DFT results

formula & case & theory & remark & result \\
\hline
tetragonal strontium titanium oxide & Rh incorporated on the Ti sublattice, total magnetic moment 1 μB for q = 0 and 0 μB for q = -1 & r2SCAN & depends on the cell's size; may include a distortion of the host itself & mass-weighted displacement ΔQ between the charge states (0/-1) 1.48 amu^½ Å; largest displacement of an atom between the charge states (0/-1) 0.06 Å \\
Hf on Si's site near the interface of monoclinic HfO2(001) on amorphous SiO2 & 2.6 Å from interface 2 in a-SiO2, coordinated by 4 O & HSE06 & one site in one model; includes a wider rearrangement of the stack; involves a charge at which the stack's own anions bond to each other; its depth differs with its charge; this method missed its lab check; includes rebonding & mass-weighted displacement ΔQ between the charge states (+2/0) 29.1 amu^½ Å \\